compound & symmetry & case & theory & result \\
\hline
ordered Hf$_{0.5}$Zr$_{0.5}$O$_2$ & Pban, orthorhombic & - & DFT-PBE & lattice constant a 5.108 Å; lattice constant b 5.261 Å; lattice constant c 5.108 Å; density 8.074 g/cm³; mean distance to the nearest neighbour 2.074 Å \\
MgCd3Zn4O8 & P3m1 & neutral Mg-on-Zn antisite (site 2 of 2), 32-atom cell, from the pure elements & PET-OMat-S+D3(BJ) (machine-learned potential) & formation energy -2.53 eV \\